First-principles data

## RhSn (P213), (100) surface, ending in RhSn over Sn
DFT (r2SCAN) results
directionally averaged tensile surface stress: 1.9 N/m

## cubic intermetallic AgAuZn2(100) surface (Fm-3m), terminated by half a plane of Zn, with AgAu beneath
DFT (r2SCAN) results
directionally averaged tensile surface stress: 1.1 N/m

## Zn5SeS4 (I-4m2), (001) surface, ending in half a plane of Zn over S, Zn, S, Zn and Se
DFT (r2SCAN) results
directionally averaged tensile surface stress: -0.4 N/m

## trigonal Ca9Bi3N2 (calcium bismuth nitride) (P-3m1), (0001) face, Bi-terminated, with 3 Ca beneath
r2SCAN+rVV10 results
directionally averaged tensile surface stress: 0.7 N/m

## orthorhombic intermetallic Y2Ni2Sn(101) surface (Immm), terminated by half a plane of Ni, with Y beneath
DFT (r2SCAN) results
directionally averaged tensile surface stress: 0.6 N/m

## HoS (Fm-3m), (111) surface, ending in half a plane of S over Ho
DFT (r2SCAN) results
directionally averaged tensile surface stress: 1.1 N/m

## Ca3C3Cl2 (Cmcm), (010) surface, ending in half a plane of Cl over Cl
DFT (r2SCAN) results
directionally averaged tensile surface stress: 0.2 N/m

## tetragonal PuRh2Si2 (plutonium rhodium silicide) (I4/mmm), (103) face, Rh-terminated, with Si beneath
DFT (r2SCAN) results
directionally averaged tensile surface stress: -0.1 N/m

## tetragonal K3Cu2F7 (potassium copper fluoride) (I4/mmm), (103) face, F-terminated, with half a plane of K and CuF beneath
DFT (r2SCAN) results
directionally averaged tensile surface stress: 0.3 N/m

## cubic Sr6In2N (strontium indium nitride) (Fm-3m), (111) face, Sr3In-terminated, with N beneath
DFT (r2SCAN) results
directionally averaged tensile surface stress: 0.1 N/m

## orthorhombic Ba2F5 (barium fluoride) (Ibam), (110) face, F-terminated, with Ba beneath
DFT (r2SCAN) results
directionally averaged tensile surface stress: 0.1 N/m

## hexagonal intermetallic ErPdSn(10-10) surface (P-62m), terminated by half a plane of ErPdSn, with Sn beneath
DFT (r2SCAN) results
directionally averaged tensile surface stress: 1.4 N/m

## CaMn2P2 (P-3m1), (10-11) surface, ending in Mn over P
DFT (r2SCAN) results
directionally averaged tensile surface stress: 0.4 N/m

## hexagonal intermetallic Zr6PdBi2(10-10) surface (P-62m), Zr-terminated, with Bi beneath
DFT (r2SCAN) results
directionally averaged tensile surface stress: 0.5 N/m

## monoclinic lithium tetrabromogallate (LiGaBr4) (P21/c), (13-3) face, terminated by 0.5 Br (out of LiGaBr4), with half a plane of LiGaBr4, LiGaBr3.5 (out of LiGaBr4) and LiGaBr4 beneath
r2SCAN+rVV10 results
directionally averaged tensile surface stress: 0.0 N/m

## tetragonal LaNi2Ge2 (lanthanum nickel germanide) (I4/mmm), (001) face, terminated by half a plane of La, with Ge beneath
DFT (r2SCAN) results
directionally averaged tensile surface stress: 1.2 N/m

## tetragonal BiCu3S4 (bismuth copper sulfide) (I-42m), (001) face, terminated by half a plane of Cu, with 2 S beneath
DFT (r2SCAN) results
directionally averaged tensile surface stress: -0.1 N/m

## tetragonal intermetallic SrPd2Al9(100) surface (I41/amd), terminated by half a plane of SrPdAl, with 2 Al beneath
DFT (r2SCAN) results
directionally averaged tensile surface stress: 2.5 N/m

## tetragonal BeCdGe2P4(100) surface (I-4), terminated by half a plane of P, with P beneath
DFT (r2SCAN) results
directionally averaged tensile surface stress: 1.3 N/m

## hexagonal intermetallic ZrCoGa(10-10) surface (P-62m), terminated by half a plane of ZrCoGa, with Ga beneath
DFT (r2SCAN) results
directionally averaged tensile surface stress: 0.9 N/m

## trigonal Mg2SeS(11-20) surface (P3m1), Mg2SeS-terminated, with Mg2SeS beneath
DFT (r2SCAN) results
directionally averaged tensile surface stress: 0.1 N/m

## monoclinic Ti7P4 (titanium phosphide) (C2/m), (100) face, Ti-terminated, with Ti and TiP beneath
DFT (r2SCAN) results
directionally averaged tensile surface stress: 0.9 N/m

## triclinic Nd2(C2O4)3·6H2O(01-1) surface (P-1), terminated by half a plane of C2H4, with O beneath
r2SCAN+rVV10 results
remark: 4f levels left out
directionally averaged tensile surface stress: 0.7 N/m

## tetragonal Sr5Ge3 (strontium germanide) (I4/mcm), (101) face, terminated by half a plane of Sr, with Sr and Ge beneath
DFT (r2SCAN) results
directionally averaged tensile surface stress: 0.5 N/m